crystal  symmetry  functional  result
BiSc2NbO8  Cmmm  r²SCAN  heat of formation -2.7 eV per atom
La10Sn3Te3  P-62m  r²SCAN  mean Bader atomic volume of lanthanum 29.2 Å^3; mean Bader atomic volume of tin 41.4 Å^3; mean Bader atomic volume of tellurium 39.1 Å^3
C4H10Cl2N2NiO2  P2_1/c  r²SCAN+rVV10  electric field gradient V_zz at N -5.50 ×10²¹ V/m²; EFG asymmetry (N) 0.10; absolute value of the nuclear quadrupole coupling constant of nitrogen 2.72 MHz; highest-frequency N NQR line 2.11 MHz; electric field gradient V_zz at Ni 3.00 ×10²¹ V/m²; EFG asymmetry (Ni) 0.38
Ca3Pt4Si4  Immm  r²SCAN  (ρλ)_max (worst transport axis) 37.2 ×10⁻¹⁶ Ω m²
Zr3MnPd12  P4/mmm  r²SCAN  ⟨q_Bader⟩(Zr) 1.81 e; ⟨q_Bader⟩(Mn) 0.93 e; ⟨q_Bader⟩(Pd) -0.53 e
Ca4H5Si3B5O20  P1  r²SCAN  effective electron mass at 6° to the [10−1] direction 0.53 mₑ; electron mass 27° off the a-axis 0.56 mₑ; conduction-band effective mass 18° off the ac-plane normal 0.57 mₑ
MgMnAu2  P4/mmm  r²SCAN  small-sphere absorption in water over the 400–700 nm range 24 μm²/μm³; small-sphere absorption in water over the 700–1350 nm range 3.2 μm²/μm³
Li4PtGaO6  C2  r²SCAN  J_s 0.11 T; spin polarization at E_F -95 %
C9H25NOPbSi2  P-1  r²SCAN+rVV10  G-modulus 3.7 GPa; tensile modulus 9.7 GPa; Poisson coefficient 0.31; theoretical density 1.87 g/cc; bulk modulus 8.4 GPa; universal anisotropy index A^U 2.1
Yb2Ni12P7  P-6  r²SCAN  small-sphere absorption in water over the 400–700 nm range 20 μm²/μm³; small-sphere absorption in water over the 700–1350 nm range 6.3 μm²/μm³
KBe2MoF8  R-3  HSE  highest Mo on-site moment magnitude within atom-centered spheres 1.78 μB
Y5Zn2Ga  I4/mcm  r²SCAN  number of interstitial electrons per formula unit 0.05
Sr2Ag7Al12  P-6  r²SCAN  bare intraband plasma frequency ħω_p 3.87 eV; smallest principal Drude plasma energy ħω_p 3.26 eV; ħω of the lowest plasmon 13.06 eV; negative of the ratio of the real to the imaginary part of the permittivity at 633 nm 0.21; solar absorptivity of the opaque material 30 %; visible light transmittance of a 10 nm film 15 %
LaIrPtAl5  Imm2  r²SCAN  bare plasma frequency ω_pl 4.74 eV; root mean square (RMS) electron velocity on the Fermi surface 7.14 ×10⁵ m/s; product of electrical resistivity ρ and carrier mean free path λ 16.8 ×10⁻¹⁶ Ω m²; minimum plasma frequency 3.92 eV; maximum plasma energy ħω_p 5.28 eV; product of bulk resistivity and mean free path (ρ_0λ) along the optimal axis 13.3 ×10⁻¹⁶ Ω m²
MgV2O4  I41/a  r²SCAN+U  ⟨q_Bader⟩(Mg) 1.75 e; ⟨q_Bader⟩(V) 1.93 e; ⟨q_Bader⟩(O) -1.40 e
MnFe14Zn  Cmmm  r²SCAN  mean Bader atomic volume of manganese 11.7 Å^3; mean Bader atomic volume of iron 12.0 Å^3; mean Bader atomic volume of zinc 12.4 Å^3